Within DFT-PBEsol, CuGeBi (F4̄3m, cubic) is found to have a mass density of 9.008 g/cm3, a ⟨d_NN⟩ of 2.744 Å, an a of 6.337 Å and an average distance from the Ge site to its 4 nearest neighbors of 2.744 Å.

Ca2ThTe4 (Cmmm) was studied in WC, where its calculated energy gap equals 1.37 eV.

ordered Nb₀.₅Ta₀.₅Ru₂ (Amm2, orthorhombic) was studied in DFT-r2SCAN, where its D(E) averaged from about 0.4 eV below to about 0.4 eV above E_F equals 0.701 states/eV per atom and its maximum zone-centre phonon frequency ω_max of the modelled cell equals 284.7 1/cm.

In₂AgAsSe₂ (I4̄m2, tetragonal) was studied in DFT (LDA) (remark: doubtful: it includes the strain energy of another functional's geometry), where its formation energy equals -0.28 eV per atom.